Simulation summary

orthorhombic Ag₃In (space group #25) by r2SCAN (remark: doubtful: the cells may differ in a second way, such as a distortion that only some of them made, so their differences needn't come from the stated change) → phonon-limited resistivity at 300 K 6.0 μΩ cm
orthorhombic NbVN₂ (space group #25), SL with (m, n) = (3, 3) by PBEsol (remark: doubtful) → phonon-limited resistivity at 300 K 37.0 μΩ cm